DFT results

Task: estimate the HSE06 on r²SCAN geometries result for an In atom (bonded to 5 O; 3.70 Å from the defect) at an O vacancy holding two H (charge 0; as two H on metals; the missing O was bonded to 3 Zn; nearest metals Zn at 1.6 Å, Zn at 2.1 Å, Zn at 2.3 Å, Zn at 3.1 Å and In at 3.7 Å) in a-InGaZnO4 (cooling rate 270 K/ps) (remark: such values missed their lab check, which had only other elements; a learned potential made the glass).
Answer: QCC C_Q for In-115 -162 MHz